1. Ba2Ag3GaAl4 [P-4m2], Cu atom occupying an Ag lattice site (5-fold site), 6.67% Cu: DFT (PBEsol) D(E) averaged from about 0.4 eV below to about 0.4 eV above E_F 0.568 states/eV per atom
2. ThSiSe [I4/mmm], Sb substituting for Si, 1 in 10: r2SCAN meta-GGA D(E) averaged from about 0.4 eV below to about 0.4 eV above E_F 0.202 states/eV per atom
3. Ca2MgNi2 [P4/mbm]: r2SCAN+rVV10 D(E) averaged from about 0.4 eV below to about 0.4 eV above E_F 0.631 states/eV per atom
4. RhPt2Ni5 [I4/mmm]: HSE06 hybrid DFT D(E) averaged from about 0.4 eV below to about 0.4 eV above E_F 0.389 states/eV per atom, spin polarization near the Fermi level -38.35 %, maximum local spin moment 1.242 μ_B
5. Pt4Au3 [R-3m]: LAK D(E) averaged from about 0.4 eV below to about 0.4 eV above E_F 0.901 states/eV per atom
6. Hf2ZrC2N [Cm]: r2SCAN meta-GGA D(E) averaged from about 0.4 eV below to about 0.4 eV above E_F 0.159 states/eV per atom, alloy formation enthalpy from the P-3m1 parent compounds Zr3C2N and Hf3C2N 3.886 meV per atom
7. V4PdAu3Ni16 [P-43m]: DFT (PBEsol) (remark: doubtful: the average over energy may be far from the value at the Fermi level itself, and can even change the other way) D(E) averaged from about 0.4 eV below to about 0.4 eV above E_F 1.089 states/eV per atom
8. L21 FeCo2Ge, Ag atom occupying a Ge lattice site, 1 in 8: r2SCAN+rVV10 D(E) averaged from about 0.4 eV below to about 0.4 eV above E_F 0.270 states/eV per atom, spin polarization near the Fermi level 27.17 %, net magnetic moment of the simulation cell (spin only) 45.05 μ_B, maximum local spin moment 3.084 μ_B